Computed values

Calculations on In2C (space group P6_3/mmc) with PBEsol yield a formation energy of 0.79 eV/atom. With PET-MAD-S 1.6 (machine-learned potential), we obtain for ordered ZrVSn0.5Ge0.5 (space group Imma) a formation energy of -0.52 eV/atom. With r2SCAN+D3(BJ), we obtain for BaCu2O2 (space group I4_1/amd) ([001]–[100] shear strain: +6.75%) a lowest optical phonon at the zone centre (negative if imaginary) of 47.93 cm⁻¹, a mean electronic relative permittivity of 5.631 and a long-wavelength refractive index (mean over directions) of 2.373. With HISS, we obtain for Mg4IrCu (space group I422) (at 7.5 GPa) a lowest optical phonon at the zone centre (negative if imaginary) of 124.3 cm⁻¹. Calculations on Nb5In (space group P-62m) (at the lattice parameters of Zr5In) with optB86b-vdW yield a density of states within about 0.2 eV of the Fermi level of 1.495 states/eV per atom. Calculations on MgScIrSn (space group F-43m) with PBEsol yield a mean electron effective mass of 0.29 m_e. With LDA (VWN), we obtain for Sn2S2SeTe (space group P3m1) (-1% uniaxial strain along [1-100]) a density of states within about 0.2 eV of the Fermi level of 0.234 states/eV per atom. Calculations on CdHgZn5Se7 (space group R3m) with PBEsol (remark: doubtful: the gap is so narrow that the bands may be inverted) yield a hole mass (harmonic mean over directions) of 0.169 m_e. Calculations on Au3Al (space group P-6m2) with r²SCAN yield a lattice constant a of 3.040 Å, a lattice constant c of 8.562 Å, a density of 14.97 g/cm³ and a mean distance to the nearest neighbour of 2.691 Å. Calculations on LiRhF6 (space group R-3) with BLYP yield a density of states within about 0.2 eV of the Fermi level of 0.742 states/eV per atom, a spin polarisation near the Fermi level of -99.95 % and a largest spin moment on one atom of 1.149 μB. Calculations on NbPdGe (space group P-6m2) (at the lattice parameters of HfPdGe) with PBEsol yield a density of states within about 0.2 eV of the Fermi level of 0.735 states/eV per atom, a mean Fermi velocity of 2.906 10⁵ m/s, a Drude plasma energy (mean over directions) of 3.700 eV, a Drude plasma energy (in the basal plane) of 3.486 eV, a Drude plasma energy (along c) of 4.094 eV and a resistivity times mean free path, ρλ (mean over directions) of 12.67 10⁻¹⁶ Ω m². With HSE06, we obtain for SnF3 (space group Fm-3m) (remark: doubtful: it includes the strain energy of another functional's geometry) a formation energy of -2.49 eV/atom. Calculations on Cs2Bi2O5 (space group P1) ([100] axis strained by -2.25%, remaining dimensions unchanged) with PBEsol yield a static dielectric constant of 12.0. Calculations on Mo3Co (space group Pm-3n) with r²SCAN (remark: doubtful) yield a longitudinal speed of sound in a polycrystal of 6.372 km/s, a transverse speed of sound in a polycrystal of 3.372 km/s and an elastic Debye temperature of 460.3 K. With TPSS, we obtain for Ta2NbV3 (space group R-3m) (remark: doubtful: it includes the strain energy of another functional's geometry) a formation energy of -0.02 eV/atom. Calculations on ordered BiSI0.25Cl0.75 (space group P3m1) with r2SCAN+D3(BJ) yield a highest zone-centre vibration of the computed cell of 263.8 cm⁻¹ and an energy of mixing from BiSCl and BiSI in the P3m1 structure of 4.225 meV/atom. With PBEsol, we obtain for CoGe2 (space group Pnnm) (remark: without LO-TO splitting) a highest zone-center phonon frequency of 305 cm-1. With HSE06, we obtain for ZnInAlTe4 (space group I-4) a formation energy of -0.56 eV/atom. With r2SCAN+D3(BJ)-ATM, we obtain for LuZnPO (space group R-3m) a static dielectric constant of 17.5. With MACE-MPA-0 (machine-learned potential), we obtain for D022 NbAl3 (-1.6% equibiaxial strain in (110)) a lowest optical phonon at the zone centre (negative if imaginary) of 206.2 cm⁻¹. With BLYP, we obtain for SnPbGe4S2Te4 (space group Cm) (+1.5% equibiaxial strain in (001)) a theoretical band gap of 0.61 eV. Calculations on AlMo7 (space group P4/mmm) with HSE06 (remark: without LO-TO splitting) yield a highest zone-center phonon frequency of 328 cm-1. Calculations on Be2GePbP4 (space group I-4) with PBEsol yield a lowest optical phonon at the zone centre (negative if imaginary) of 91.98 cm⁻¹. With PBEsol, we obtain for ordered HgS0.25Se0.25Te0.5 (space group P3m1) a lowest optical phonon at the zone centre (negative if imaginary) of 16.47 cm⁻¹. Calculations on Hf2TaWC4 (space group Cmmm) with WC yield a density of states within about 0.2 eV of the Fermi level of 0.301 states/eV per atom. With r²SCAN, we obtain for YSc3O8 (space group Cm) (-1.6% biaxial strain in the (010) plane) a volume of 11.0 Å³/atom. With BEEF-vdW, we obtain for WSTe (space group R3m) (remark: without LO-TO splitting) a highest zone-center phonon frequency of 383 cm-1. Calculations on Li4CuBr5 (space group R3m) with vdW-DF-cx yield a mean electron effective mass of 0.35 m_e. Calculations on SrLaF5 (space group C2/c) with HSE06 yield a theoretical band gap of 9.10 eV. Calculations on LaScS2 (space group R-3m) (at the lattice parameters of LaYS2) with HISS yield a density of states within about 0.2 eV of the Fermi level of 0.392 states/eV per atom and a mean Fermi velocity of 6.047 10⁵ m/s. Calculations on α-GeTe (space group R3m) ([0001]–[1-100] shear strain: +1.5%) with optB88-vdW yield an energy relative to the unstrained cell of 0.471 meV/atom and a shear stress of 0.333 GPa. With r²SCAN, we obtain for TaNiGa (space group F-43m) a formation energy of -0.40 eV/atom.